Computed values

Sb2Te3, lattice Sb atom given an initial recoil energy, tetradymite structure, bonded to 6 Te, 140-atom cell at 0 K, at r2SCAN+rVV10's lattice, kicked about 3° off [10-10], 42° from pointing at a bonded neighbour, on a line that passes 2.1 Å from the Te atom 2.4 Å ahead
functional: r2SCAN molecular dynamics
remark: not checked against measurements
minimum recoil energy to leave any persistent lattice defect: 9.52 eV

AlF3, lattice F atom given an initial recoil energy, α-AlF3 structure, bonded to 2 Al, 176-atom cell at 0 K, kicked about 3° off the line of one of its bonds, towards that neighbour, 3° from pointing at a bonded neighbour, 124° from the c axis, on a line that passes 0.1 Å from the Al atom 1.8 Å ahead
functional: r2SCAN molecular dynamics
remark: not checked against measurements; the pseudopotentials are a few % off in the closest collision
minimum recoil energy to leave any persistent lattice defect: 53.8 eV
TDE for Frenkel pair production (PKA or any other atom): 53.8 eV